Calculations on a ferroelectric Pca2_1 Hf$_{0.5}$Zr$_{0.5}$O$_{2}$(111) film sandwiched between Ru(0001) electrodes under short-circuit conditions (6 cation planes thick, ordered alloy, hcp Ru strained to fit the film, abrupt single-domain model, polarization counted from cubic fluorite, with 1 O added for each outermost cation at its top interface, polarized toward the top interface) with PBEsol with a finer k-mesh on r²SCAN+rVV10 geometries (remark: not checked against measurements; includes any change in the interface's reconstruction) yield a formation energy of the O-rich interface from the stoichiometric one, referenced to O$_{2}$ at 0 K without correction of -2.56 eV per O added.
With RPBE on r²SCAN+rVV10 geometries, we obtain for a ferroelectric o-phase (Pca21) Hf$_{0.5}$Zr$_{0.5}$O$_{2}$ (001) layer between two grounded Ti-terminated TiN (111) contacts (8 cation planes thick, ordered alloy, rock-salt TiN strained to fit the film, abrupt single-domain model, polarization counted from cubic fluorite, with 1/6 O added for each outermost cation at its top interface, polarized toward the top interface) (remark: not checked against measurements; the reference film became distorted at an interface; includes any change in the interface's reconstruction) a formation energy of the O-rich interface from the stoichiometric one, referenced to O$_{2}$ at 0 K without correction of -4.98 eV per O added.
Calculations on a ferroelectric Pca2_1 Hf$_{0.5}$Zr$_{0.5}$O$_{2}$(001) film sandwiched between Mo(110) electrodes under short-circuit conditions (8 cation planes thick, ordered alloy, bcc Mo strained to fit the film, abrupt single-domain model, polarization counted from cubic fluorite, with 1 O added for each outermost cation at its top interface, polarized away from the top interface) with RPBE on r²SCAN+rVV10 geometries (remark: not checked against measurements; includes any change in the interface's reconstruction) yield a formation energy of the O-rich interface from the stoichiometric one, referenced to O$_{2}$ at 0 K without correction of -3.20 eV per O added.
Calculations on a ferroelectric Pca2_1 Hf$_{0.5}$Zr$_{0.5}$O$_{2}$(001) film sandwiched between W(110) electrodes under short-circuit conditions (8 cation planes thick, ordered alloy, bcc W strained to fit the film, abrupt single-domain model, polarization counted from cubic fluorite, with 1/6 O added for each outermost cation at its top interface, polarized away from the top interface) with PBEsol with a finer k-mesh on r²SCAN+rVV10 geometries (remark: not checked against measurements; includes any change in the interface's reconstruction) yield a formation energy of the O-rich interface from the stoichiometric one, referenced to O$_{2}$ at 0 K without correction of -3.84 eV per O added.